When the gas-phase protolysis Rh(CH3O)Cl2 + CH3OH → Rh(CH3O)2Cl + HCl is calculated with PBE0-D3(BJ)//ωB97X-D3(BJ) (remark: the same calculation in ωB97M-V missed its lab check on transition metals' reaction enthalpies), the Δ_rH(298 K) is 29.4 kJ mol⁻¹.

We ran PBE0-D3(BJ)//ωB97X-D3(BJ) on the vapor-phase ligand metathesis of TaH2F3 with SiH4 giving TaH3F2 and SiH3F (remark: not checked against measurements) and found that its Δ_rH(298 K) is 46.2 kJ mol⁻¹.